Calculated properties

| Formula | Symmetry | Case | Functional | Remark | Result |
|---|---|---|---|---|---|
| bare W(110) slab | - | tetrakis(tert-butoxo)hafnium adsorbed on a full inhibitor layer of trimethoxy(propyl)silane (bound by Si(nPr)(OMe)3 → SiC5H13O2* + CH2O* + ½ H2; 2.0 per nm²), less one molecule per cell,, 1.48 nm² cell | transition-state theory on optB88-vdW//r2SCAN+rVV10 | not checked against measurements; the reference layer relaxed to a lower form; with estimated vibrations | Arrhenius activation energy of molecular desorption (250 °C) 1.49 eV; log10 of the rate constant of molecular desorption in s⁻¹ (150 °C) 3.0; log10 of the rate constant of molecular desorption in s⁻¹ (250 °C) 6.4; log10 of the rate constant of molecular desorption in s⁻¹ (350 °C) 8.7 |
| dissociation of adsorbed WOF₄ into WOF₃* and F* on Si-terminated t-WSi₂(112) (tetragonal) | - | - | rev-vdW-DF2 | this method puts whole depositions too far uphill | reaction energy (each species adsorbed separately) -2.41 eV |
| B at the (10-12)[1-210] symmetric tilt grain boundary in hcp Ru | - | substituting for Ru 1.9 Å from the boundary plane, one solute atom per 0.69 nm² | r²SCAN | this method missed its lab check | segregation energy from an interstitial site in bulk Ru (negative if bound) 0.27 eV |
| WO3 | P21/c | S on O's site, on the 4e site with 2 W neighbours at a mean 1.97 Å | r2SCAN with HSE06 band edges | a lower state may be missing; an unsure finite-size correction; the host's gap is unsure | transition level above valence band (+6/+4) 2.13 eV; transition level below conduction band (+6/+4) 0.97 eV |
| CoCp(CO)2 adsorbed on Si(100)-(2×1), with one F on each dimer atom | - | coverage 0.85 per nm², intact | rev-vdW-DF2//r2SCAN+rVV10 | not checked against measurements; at best metastable, as a reacted form is lower in r2SCAN+rVV10 | adsorption energy (negative if bound) -0.51 eV |
| gold (Au) | Fm3̄m | free-standing (100) nanofilm (thickness 3.1 nm), 15 atomic layers | PBEsol on rescaled r2SCAN geometries | not checked against measurements | excess energy over the bulk crystal (0 K) 0.081 eV/atom; excess energy per nominal surface area (0 K) 1.17 J/m² |
| hydrogen-terminated 4H-SiC(0001̄) surface | - | neutral S atom on C's site, 0.98 nm² cell | r2SCAN+rVV10 | includes a rearrangement of the surface | Hirshfeld charge of the S atom (in the third atomic layer) 0.07 e |
| reaction TiCpCl3* + Al* → TiCpCl2* + AlCl* on Al-terminated γ-TiAl(110) | - | - | rev-vdW-DF2 | this method puts whole depositions too far uphill | reaction energy (each species adsorbed separately) -1.70 eV |
| reaction H₂NCH₂CH₂NH₂(g) → NH₂CHCH₂NH₂(g) + H(g) | - | parent molecule: ethylenediamine | B2GP-PLYP-D3(BJ)//ωB97X-D3(BJ) | not checked against measurements | bond dissociation energy at 0 K 3.74 eV |
| gaseous IrI2 | - | name: iridium diiodide | binary-encounter-Bethe (BEB) theory on Hartree-Fock orbitals with an ωB97M-V threshold | not checked against measurements; Hartree-Fock's electronic state may differ from DFT's | total electron-impact ionization cross section at 70 eV 14.8 Å²; total electron-impact ionization cross section at 100 eV 13.8 Å²; total electron-impact ionization cross section at 200 eV 10.4 Å²; total electron-impact ionization cross section at 500 eV 5.89 Å²; total electron-impact ionization cross section at 1000 eV 3.52 Å² |
| 4H-carborundum | - | Cᵢ, net spin 1 μB at charge +1 and 2 μB at charge 0 | DD-r2SCAN | the spin is unsure; such values missed their lab check | emission width at 0 K (electron capture at charge +1) 0.46 eV; emission width at 0 K (hole capture at charge 0) 0.44 eV |
| polar orthorhombic (Pca21) ZrO2 with Gd on 6.25% of the cation sites, Ge on 3.12% of the cation sites and compensating vacancies on 1.56% of the O sites | - | stress-free, one quasi-random Zr29Gd2GeO63 cell, single domain, axis 1 the long one and 3 along the polarization as counted from fluorite | HSE06 | not checked against measurements; functionals disagree widely | piezoelectric constant e33 -0.76 C/m² |
| Si0.5Ge0.5(100)-(2×1), with one Cl on each dimer atom | - | reaction PCl3 → PCl2* + Cl* (opening one of the surface's Si-Ge bonds), 1.22 nm² cell, gas at 10 Pa | transition-state theory on HSE06-D3(BJ)//r2SCAN+rVV10 | r2SCAN+rVV10 missed its lab check on sticking probabilities; one random arrangement of the alloy; the product can fall back, so it assumes a further step that takes 1 s | log10 of the net rate per site in s⁻¹, ignoring competing reactions (150 °C) -22.0; log10 of the net rate per site in s⁻¹, ignoring competing reactions (250 °C) -20.0; log10 of the net rate per site in s⁻¹, ignoring competing reactions (350 °C) -18.9; log10 of the net rate per site in s⁻¹, ignoring competing reactions (450 °C) -18.0 |
| NH₂/NH-terminated β-Si₃N₄(0001) (6.0 NH₂ nm⁻², 6.0 NH nm⁻²) | - | reaction N-H* + Si(OEt)4 → N-Si(OEt)3* + EtOH (first ligand exchange), 1.50 nm² cell | RPBE//r2SCAN+rVV10 | r2SCAN+rVV10 missed its lab check on barriers; a higher saddle may lie on the way | activation barrier (from the adsorbed state) 1.87 eV; transition-state energy (relative to the separated reactants) 2.16 eV; reverse barrier (from the adsorbed products) 0.95 eV; overall barrier (largest rise from any state to a later one, desorption included) 2.16 eV |
| α-stannous oxide | P4/nmm | Fe_Sn | HSE06 | this method missed its lab check | only stable charge 0.00 e |
| Ir(111) (clean surface) | - | O atom (bonded to C, and to Ir of the surface; accepting an H bond from O) of intact adsorbed acetylacetone (enol), coverage 0.98 per nm² | r2SCAN ΔSCF on r2SCAN+rVV10 geometries | not checked against measurements | core-level O 1s binding-energy shift (relative to O bonded to C in gaseous Hacac, after adding the adsorbate-free surface's work function) -1.33 eV; initial-state part of the O 1s shift (relative to O bonded to C in gaseous Hacac, after adding the adsorbate-free surface's work function) 1.82 eV; final-state (screening) part of the O 1s shift (relative to O bonded to C in gaseous Hacac, after adding the adsorbate-free surface's work function) -3.15 eV |
| parallel-stacked bilayer MoS₂ in AbA BcB registry | - | under a vertical pressure of 0.5 GPa, sites lettered from the bottom, anions in capitals | LDA | not checked against measurements | interlayer spacing between the facing atomic planes 2.834 Å; electrostatic potential step (vacuum above minus below) -93.6 mV; interlayer shear mode of rigid layers 28.1 cm-1; interlayer breathing mode of rigid layers 41.8 cm-1; splitting of the top two valence bands at K 104 meV; mean electrostatic potential at the upper layer's atoms minus the lower's -90.2 mV |
| ferroelectric orthorhombic hafnium dioxide | - | Ta_Hf | DD-RSH-CAM | this method missed its lab check on levels | zero phonon line (hole capture at charge 0) 5.31 eV; relaxation energy (hole capture at charge 0) 0.98 eV; mean phonon energy (hole capture at charge 0) 79 meV; lower bound on the Huang Rhys factor (hole capture at charge 0) 12.5; classical barrier to nonradiative capture (hole capture at charge 0) 4.78 eV; emission peak if radiative (hole capture at charge 0) 4.33 eV |
| InGaZnO₄ in a low-density amorphous state at 4.75 g/cm³ | - | O atom (bonded to 1 Ga and 2 Zn; 3.97 Å from the defect) at interstitial H (charge +1; as a hydroxyl; nearest metals Ga at 2.4 Å, Zn at 2.6 Å, Ga at 3.2 Å, In at 3.2 Å and Ga at 3.4 Å) | HSE06 on r2SCAN geometries | such values missed their lab check; a learned potential made the glass; includes a lasting rearrangement of the glass | quadrupole coupling C_Q of ¹⁷O 4.86 MHz |
| amorphous SiO₂ with 4.1×10¹⁴ OH/cm² | - | reaction [C2H3O2]* + CoCp2 → C5H5* + [C2H3O2]Co(C5H5) (CoCp2 = bis(cyclopentadienyl)cobalt) at a full inhibitor layer of acetic acid (bound by AcOH + OH* → C2H3O2* + H2O; 3.4 per nm²), less one molecule per cell,, 1.45 nm² cell, gas at 10 Pa | transition-state theory on r2SCAN+rVV10 | not checked against measurements; a higher saddle may lie on the way; from a constrained structure, not a true saddle; one patch of a glass that a learned potential made; the slab has a lower form; with estimated vibrations | log10 of the net rate per site in s⁻¹, ignoring competing reactions (150 °C) -19.8; log10 of the net rate per site in s⁻¹, ignoring competing reactions (250 °C) -16.3; log10 of the net rate per site in s⁻¹, ignoring competing reactions (350 °C) -13.8 |
| monoclinic (P21/c) ZrO2 with Nb on 3.12% of the cation sites and N on 1.56% of the anion sites | - | stress-free, one quasi-random Zr31NbO63N cell | HSE06 on r2SCAN+rVV10 geometries | not checked against measurements | calculated band gap (counting any defect levels) 4.58 eV |
| (010)-oriented NiSi (Pnma axes, b shortest) with 14.2 fluorine atoms per square nanometer adsorbed on its previously bare surface | - | removal of one surface atom as Ni(g), 1.13 nm² cell | rev-vdW-DF2//r2SCAN+rVV10 | not checked against measurements; a rebuilt layer, which a real surface needn't reach; an upper bound; the starting surface has a lower form | removal energy (at the easiest site found, with any ligands taken from the surface) 4.86 eV |
| interstitial chlorine in amorphous gallium zinc oxide (Ga:Zn = 1:2) | - | at a site where it rests at charge -1 as a chloride ion, with Cl bonded to Zn at 2.27 Å, Fermi level at the conduction band minimum, against ½Cl2 | HSE06 (relaxed in HSE06) | a learned potential made the glass; not checked against measurements; one site in one model | formation energy (charge -1) -1.83 eV |
| wurtzite Al₀.₆₇Sc₀.₃₃N doped with 16.7% B on the cation sites | - | stress-free, one quasi-random Al24Sc16B8N48 cell, lowest unconstrained path found for polarization reversal in 48 formula units | r²SCAN | not checked against measurements | switching barrier 56.4 meV per formula unit |
| thermal-mode ALD Rh on Rh(211) (precursor: Rh(CH₂CHCH₂)₃, co-reactant: O₃) | - | doses: 10 Pa for 2 s then 100 Pa for 10 s, with 5 s purges | a mean-field microkinetic model on rev-vdW-DF2 (worse than guessing on published processes) | this model missed its lab check; every site acts as a step edge in the model; the precursor already loosens a ligand as it lands; the model has no sink for the precursor's carbon, so any that stays limits growth; saturation is unsure, as dense layers rebuild the surface; no growth of Rh, with solid RhO2 favoured; that may be false, as this functional puts deposition too far uphill | net Rh growth per cycle (100 °C) 0.00 atoms/nm² |
| protolytic equilibrium [AsO(OH)₃] ⇌ [AsO₂(OH)₂]⁻ + H⁺ in aqueous medium | - | - | r2SCAN-D4/SMD//B3LYP-D4 with 12 explicit outer waters | the same calculation in ωB97M-V/SMD missed its lab check; the method's mean absolute error on like measurements is 2.6 log units | pKa at 25 °C 2.1 |
| amorphous Al₂O₃ with 7.2×10¹⁴ OH/cm² | - | WF6 adsorbed, 1.11 nm² cell, gas at 10 Pa | transition-state theory on ωB97M-V//r2SCAN+rVV10 | not checked against measurements; includes a surface proton's move; one patch of a glass that a learned potential made; the slab has a lower form | log10 of the equilibrium fractional coverage by the intact molecule, ignoring reactions (250 °C) 0.0 |
| amorphous phase of In-Ga-Zn-O with 2:1:1 cation stoichiometry | - | O atom (neighbours Zn at 1.93 Å (which has 4 O), In at 2.09 Å (4 O), In at 2.29 Å (5 O), Zn at 2.42 Å (5 O); 2.71 Å from the defect) at an O vacancy (charge +2; the missing O was bonded to 2 In and 1 Ga; nearest metals In at 2.2 Å, Ga at 2.7 Å, Zn at 2.7 Å, In at 2.7 Å and Zn at 3.0 Å) | LAK ΔSCF on r2SCAN geometries | not checked against measurements; a learned potential made the glass; without the cell's charged background, about 0.2 eV higher per unit of positive charge | core-level O 1s binding-energy shift (relative to its element's mean in the defect-free film) 0.32 eV |
| superlattice of alternating rutile TiO₂ and ZrO₂ layers in the (100) orientation | - | 3 and 1 cation planes in turn, stress-free, space group P2, the ideal rutile cell's axes | PBEsol | the same calculation in r2SCAN+rVV10 missed its lab check; the cell is polar, so this may be a frozen ferroelectric's response; undoped rutile TiO2 comes out much too soft | soft-mode frequency along a 156 cm-1; soft-mode frequency along b 156 cm-1; soft-mode frequency along c 222 cm-1; soft-mode share of the ionic permittivity along a 0.27; soft-mode share of the ionic permittivity along b 0.36; soft-mode share of the ionic permittivity along c 0.60 |
| transition state of the gas-phase reaction Ru(chd)(CO)2 + SiF(OH)(OSiH3)2 → RuH(OSiF(OSiH3)2)(chd)(CO)2 | - | singlet path; second reactant: a molecular model of a silanol beside a fluoride; surface modeled: silica; chd: 1,3-cyclohexadiene | ωB97X-D3(BJ) | - | magnitude of the imaginary frequency 1166 cm-1; total Hirshfeld charge on the first reactant's atoms 0.35 e |
| surface reaction TiCl₄_ads + H_ads → TiCl₃_ads + HCl_ads on Si-terminated C54-TiSi₂(111) | - | - | harmonic transition-state theory on RPBE//rev-vdW-DF2 | - | log10 of the forward rate constant in s⁻¹ (200 °C, per site at unit coverages) 2.8; log10 of the forward rate constant in s⁻¹ (300 °C, per site at unit coverages) 4.7; log10 of the forward rate constant in s⁻¹ (400 °C, per site at unit coverages) 6.0; log10 of the backward rate constant in s⁻¹ (300 °C, per site at unit coverages) 6.3 |
| a Si dangling bond (backed by two N and one O) near the interface of Si2N2O on Si(001) | - | 3.5 Å into the amorphous Si2N2O from interface 1, total charge 0, reaction: Si• + HCl → Si-Cl + H | HISS | one path at one site in one model; an end point may not be fully relaxed; the path dips below its start; not checked against measurements | energy of the initial state relative to the neutral dangling bond alone and HCl in the gas 1.16 eV |